Calculated properties

CrCo₄Ni (space group P4/mmm, tetragonal) was studied in r2SCAN meta-GGA, where its absorption cross section per particle volume (C_abs/V) for a small sphere immersed in water, 400 to 700 nm equals 11 μm²/μm³ and its absorption cross section per particle volume (C_abs/V) for a small sphere immersed in water, 700 to 1350 nm equals 3.2 μm²/μm³.

Within r2SCAN meta-GGA, La₃Cu₈Ga₃ (space group C2/m, monoclinic) is found to have an absorption cross section per particle volume (C_abs/V) for a small sphere immersed in water, 400 to 700 nm of 19 μm²/μm³ and an absorption cross section per particle volume (C_abs/V) for a small sphere immersed in water, 700 to 1350 nm of 5.0 μm²/μm³.

Pu₃CSb (space group Pm3̄m, cubic) was studied in r2SCAN meta-GGA, where its absorption cross section per particle volume (C_abs/V) for a small sphere immersed in water, 400 to 700 nm equals 14 μm²/μm³ and its absorption cross section per particle volume (C_abs/V) for a small sphere immersed in water, 700 to 1350 nm equals 4.9 μm²/μm³.

Sr₂Pd₄InAs₃ (space group P4̄m2, tetragonal) was studied in r2SCAN meta-GGA, where its absorption cross section per particle volume (C_abs/V) for a small sphere immersed in water, 400 to 700 nm equals 32 μm²/μm³ and its absorption cross section per particle volume (C_abs/V) for a small sphere immersed in water, 700 to 1350 nm equals 6.7 μm²/μm³.

Ca₄Ir₂Zn₃ (space group C2/m, monoclinic) was studied in r2SCAN meta-GGA, where its absorption cross section per particle volume (C_abs/V) for a small sphere immersed in water, 400 to 700 nm equals 25 μm²/μm³ and its absorption cross section per particle volume (C_abs/V) for a small sphere immersed in water, 700 to 1350 nm equals 6.6 μm²/μm³.

NbRh2Ir (space group P4/mmm) was studied in r2SCAN meta-GGA, where its absorption cross section per particle volume (C_abs/V) for a small sphere immersed in water, 400 to 700 nm equals 5.7 μm²/μm³ and its absorption cross section per particle volume (C_abs/V) for a small sphere immersed in water, 700 to 1350 nm equals 2.7 μm²/μm³.

Within r2SCAN meta-GGA, Pd₄Au₃Ga (space group I4/mmm, tetragonal) is found to have an absorption cross section per particle volume (C_abs/V) for a small sphere immersed in water, 400 to 700 nm of 20 μm²/μm³ and an absorption cross section per particle volume (C_abs/V) for a small sphere immersed in water, 700 to 1350 nm of 4.2 μm²/μm³.

Within r2SCAN meta-GGA, TmHg (space group Pm3̄m, cubic) is found to have an absorption cross section per particle volume (C_abs/V) for a small sphere immersed in water, 400 to 700 nm of 16 μm²/μm³ and an absorption cross section per particle volume (C_abs/V) for a small sphere immersed in water, 700 to 1350 nm of 7.9 μm²/μm³.

La2Ni3AuSi4 (space group P-4m2) was studied in r2SCAN meta-GGA, where its absorption cross section per particle volume (C_abs/V) for a small sphere immersed in water, 400 to 700 nm equals 17 μm²/μm³ and its absorption cross section per particle volume (C_abs/V) for a small sphere immersed in water, 700 to 1350 nm equals 7.5 μm²/μm³.

GdAl₂Si₂ (space group P3̄m1, trigonal) was studied in r2SCAN meta-GGA, where its absorption cross section per particle volume (C_abs/V) for a small sphere immersed in water, 400 to 700 nm equals 12 μm²/μm³ and its absorption cross section per particle volume (C_abs/V) for a small sphere immersed in water, 700 to 1350 nm equals 6.7 μm²/μm³.

V₆Zn₂C (space group P6̄2m, hexagonal) was studied in r2SCAN meta-GGA, where its absorption cross section per particle volume (C_abs/V) for a small sphere immersed in water, 400 to 700 nm equals 11 μm²/μm³ and its absorption cross section per particle volume (C_abs/V) for a small sphere immersed in water, 700 to 1350 nm equals 3.5 μm²/μm³.

ZnGa₅Al₆ (space group C2/m, monoclinic) was studied in r2SCAN meta-GGA, where its absorption cross section per particle volume (C_abs/V) for a small sphere immersed in water, 400 to 700 nm equals 2.0 μm²/μm³ and its absorption cross section per particle volume (C_abs/V) for a small sphere immersed in water, 700 to 1350 nm equals 0.66 μm²/μm³.

YCo2Ga2 (space group P4/nmm) was studied in r2SCAN meta-GGA, where its absorption cross section per particle volume (C_abs/V) for a small sphere immersed in water, 400 to 700 nm equals 22 μm²/μm³ and its absorption cross section per particle volume (C_abs/V) for a small sphere immersed in water, 700 to 1350 nm equals 4.7 μm²/μm³.

Hf₂RuAu (space group P4/mmm, tetragonal) was studied in r2SCAN meta-GGA, where its absorption cross section per particle volume (C_abs/V) for a small sphere immersed in water, 400 to 700 nm equals 18 μm²/μm³ and its absorption cross section per particle volume (C_abs/V) for a small sphere immersed in water, 700 to 1350 nm equals 5.6 μm²/μm³.

Within r2SCAN meta-GGA, SrCuOSe (space group P6₃mc, hexagonal) is found to have an absorption cross section per particle volume (C_abs/V) for a small sphere immersed in water, 400 to 700 nm of 13 μm²/μm³ and an absorption cross section per particle volume (C_abs/V) for a small sphere immersed in water, 700 to 1350 nm of 21 μm²/μm³.

Within r2SCAN meta-GGA, CrCo₂Ni (space group P4/mmm, tetragonal) is found to have an absorption cross section per particle volume (C_abs/V) for a small sphere immersed in water, 400 to 700 nm of 8.6 μm²/μm³ and an absorption cross section per particle volume (C_abs/V) for a small sphere immersed in water, 700 to 1350 nm of 2.9 μm²/μm³.

YPd₅Al (space group P4/mmm, tetragonal) was studied in r2SCAN meta-GGA, where its absorption cross section per particle volume (C_abs/V) for a small sphere immersed in water, 400 to 700 nm equals 12 μm²/μm³ and its absorption cross section per particle volume (C_abs/V) for a small sphere immersed in water, 700 to 1350 nm equals 6.4 μm²/μm³.

Ag₂ZnAl₂ (space group C2/c, monoclinic) was studied in r2SCAN meta-GGA, where its absorption cross section per particle volume (C_abs/V) for a small sphere immersed in water, 400 to 700 nm equals 7.3 μm²/μm³ and its absorption cross section per particle volume (C_abs/V) for a small sphere immersed in water, 700 to 1350 nm equals 3.1 μm²/μm³.

Within r²SCAN+rVV10, BiSbP (space group P-1) is found to have an absorption cross section per particle volume (C_abs/V) for a small sphere immersed in water, 400 to 700 nm of 11 μm²/μm³ and an absorption cross section per particle volume (C_abs/V) for a small sphere immersed in water, 700 to 1350 nm of 3.3 μm²/μm³.

Mg4Al3 (space group P6/mmm) was studied in r2SCAN meta-GGA, where its absorption cross section per particle volume (C_abs/V) for a small sphere immersed in water, 400 to 700 nm equals 6.0 μm²/μm³ and its absorption cross section per particle volume (C_abs/V) for a small sphere immersed in water, 700 to 1350 nm equals 1.2 μm²/μm³.

Within r²SCAN+rVV10, La₄Sb₃As (space group Cmmm, orthorhombic) is found to have an absorption cross section per particle volume (C_abs/V) for a small sphere immersed in water, 400 to 700 nm of 11 μm²/μm³ and an absorption cross section per particle volume (C_abs/V) for a small sphere immersed in water, 700 to 1350 nm of 4.9 μm²/μm³.

La2Rh4Ga3Ge (space group P-4m2) was studied in r2SCAN meta-GGA, where its absorption cross section per particle volume (C_abs/V) for a small sphere immersed in water, 400 to 700 nm equals 18 μm²/μm³ and its absorption cross section per particle volume (C_abs/V) for a small sphere immersed in water, 700 to 1350 nm equals 5.5 μm²/μm³.

TaRh₆Pt₅ (space group Cmmm, orthorhombic) was studied in r2SCAN meta-GGA, where its absorption cross section per particle volume (C_abs/V) for a small sphere immersed in water, 400 to 700 nm equals 9.6 μm²/μm³ and its absorption cross section per particle volume (C_abs/V) for a small sphere immersed in water, 700 to 1350 nm equals 2.3 μm²/μm³.

Within r2SCAN meta-GGA, LaCu₂Al₄Si (space group P4/nmm, tetragonal) is found to have an absorption cross section per particle volume (C_abs/V) for a small sphere immersed in water, 400 to 700 nm of 11 μm²/μm³ and an absorption cross section per particle volume (C_abs/V) for a small sphere immersed in water, 700 to 1350 nm of 5.3 μm²/μm³.

La₂MgAl (space group P4/mmm, tetragonal) was studied in r2SCAN meta-GGA, where its absorption cross section per particle volume (C_abs/V) for a small sphere immersed in water, 400 to 700 nm equals 16 μm²/μm³ and its absorption cross section per particle volume (C_abs/V) for a small sphere immersed in water, 700 to 1350 nm equals 4.3 μm²/μm³.

Pd₆Ge₂Sb (space group P6̄2m, hexagonal) was studied in r2SCAN meta-GGA, where its absorption cross section per particle volume (C_abs/V) for a small sphere immersed in water, 400 to 700 nm equals 18 μm²/μm³ and its absorption cross section per particle volume (C_abs/V) for a small sphere immersed in water, 700 to 1350 nm equals 5.4 μm²/μm³.

SrPdAuGa₂ (space group I4̄m2, tetragonal) was studied in r2SCAN meta-GGA, where its absorption cross section per particle volume (C_abs/V) for a small sphere immersed in water, 400 to 700 nm equals 35 μm²/μm³ and its absorption cross section per particle volume (C_abs/V) for a small sphere immersed in water, 700 to 1350 nm equals 4.2 μm²/μm³.

Within r2SCAN meta-GGA, Ca₃Mg₇Cu₄ (space group C2/m, monoclinic) is found to have an absorption cross section per particle volume (C_abs/V) for a small sphere immersed in water, 400 to 700 nm of 27 μm²/μm³ and an absorption cross section per particle volume (C_abs/V) for a small sphere immersed in water, 700 to 1350 nm of 2.1 μm²/μm³.

Ti₂Ta₂Nb₅ (space group P1̄, triclinic) was studied in r2SCAN meta-GGA, where its absorption cross section per particle volume (C_abs/V) for a small sphere immersed in water, 400 to 700 nm equals 16 μm²/μm³ and its absorption cross section per particle volume (C_abs/V) for a small sphere immersed in water, 700 to 1350 nm equals 3.6 μm²/μm³.

Sc₆PS₄ (space group Cmcm, orthorhombic) was studied in r2SCAN meta-GGA, where its absorption cross section per particle volume (C_abs/V) for a small sphere immersed in water, 400 to 700 nm equals 34 μm²/μm³ and its absorption cross section per particle volume (C_abs/V) for a small sphere immersed in water, 700 to 1350 nm equals 7.6 μm²/μm³.

La₂TiIr₄Ga₃ (space group P4̄m2, tetragonal) was studied in r2SCAN meta-GGA, where its absorption cross section per particle volume (C_abs/V) for a small sphere immersed in water, 400 to 700 nm equals 12 μm²/μm³ and its absorption cross section per particle volume (C_abs/V) for a small sphere immersed in water, 700 to 1350 nm equals 4.8 μm²/μm³.

Ti₂VB₆ (space group P6/mmm, hexagonal) was studied in r2SCAN meta-GGA, where its absorption cross section per particle volume (C_abs/V) for a small sphere immersed in water, 400 to 700 nm equals 15 μm²/μm³ and its absorption cross section per particle volume (C_abs/V) for a small sphere immersed in water, 700 to 1350 nm equals 5.5 μm²/μm³.